tetragonal SSc5Se4 (space group I4/m, no. 87) by r²SCAN → magnetization M 0.00 Bohr magnetons per atom
Nd2Ru3IrB4 (space group P-4m2) by r²SCAN (remark: 4f moments left out) → magnetization M 0.00 Bohr magnetons per atom